Formula  Symmetry  Theory  Density [g/cm³]  Energy above competing phases [meV/atom]  Cohesive energy [eV/atom]  States at Fermi level [per eV per atom]
Ti-Al compound Ti₇Al₆  I4/mmm  r²SCAN  3.91  9  4.59  0.76